[DFT-r2SCAN] SiC (P6_3mc), substitutional Mg on the Si site at the Si-core 90° Shockley partial in the basal plane, 4H polytype, Burgers vector 1/3⟨1-100⟩, line along ⟨11-20⟩, glide plane (0001), core structure: glide set, with the single-period reconstruction, one defect per 12.3 Å of line: distance from Mg to its nearest atom (at the core, charge 0) = 2.01 Å, Löwdin charge of Mg (at the core, charge 0) = 1.57 e, distance of its best site from the core's centre (charge 0) = 1.2 Å, excess Voronoi volume of its best site in the clean core (charge 0) = 10.5 %